DFT results

Y4Sc2O9 (C2/m), neutral O vacancy (next to 3 Sc and 1 Y), 30-atom cell; hybrid DFT (HSE06); calculated widest gap near the Fermi level: 3.069 eV; calculated gap between filled and empty levels: 2.146 eV
TaNb2W8 (C2/m), (110) surface, 9.3 Å film; HSEsol; calculated band gap: 0.00 eV